SevenNet-0 (machine-learned potential) run on LuY₂Fe₃Co₆ (space group #166) finished: volume = 15 Å³/atom
DFT-LDA run on SnPS3 (space group P21/c), Se substituting for P, 1 in 8 finished: net spin moment of the cell = 1 μB, largest spin moment on one atom = 0.243 μB
r2SCAN+SOC run on Ti₃Ru₄Al (space group #47), neutral titanium vacancy defect (VTi) (14-fold site), 32-atom cell finished: density of states within about 0.4 eV of the Fermi level = 0.540 states/eV per atom
HISS run on ZrFe₄Ge₂ (space group #136) (remark: doubtful) finished: volume = 15 Å³/atom
DFT (PBEsol) run on Zn6S3Se2Te (space group Cm), Cl substituting for S (site 2 of 3), 1 in 9 finished: substitution energy = 1.5 eV
vdW-DF-cx run on Ru2PtCuAl2 (space group P4/mmm), (110) surface, 6.4 Å film finished: density of states within about 0.2 eV of the Fermi level = 1.085 states/eV per atom
hybrid DFT (HSE06) run on MnFeCo₃Pd₃ (space group #12) finished: density of states within about 0.4 eV of the Fermi level = 0.249 states/eV per atom, spin polarisation near the Fermi level = -16.82 %, largest spin moment on one atom = 4.120 μB
optPBE-vdW run on Cu₂GeTe₃ (space group #8), substitutional tin on the germanium site (SnGe), 1 in 5 finished: density of states within about 0.4 eV of the Fermi level = 0.239 states/eV per atom
DFT (PBEsol) run on AgCuHgSiS4 (space group I-4) finished: volume = 20 Å³/atom
r2SCAN+SOC run on (1 0 0)-oriented TiNbSi₄ surface (space group #12), 20.4 Å film (remark: doubtful: it includes the strain energy of another functional's geometry) finished: surface energy = 1.6 J/m2
SevenNet-0+D3(BJ) (machine-learned potential) run on Hf2ZrSn2S10 (space group Cm), neutral Zr-on-Sn antisite (site 2 of 2), 30-atom cell, from the pure elements finished: formation energy = -3.2 eV
PET-OMat-S (machine-learned potential) run on ZrTi2V2N5 (space group I4/mmm), (110) surface, 8.5 Å film finished: surface energy = 0.8 J/m2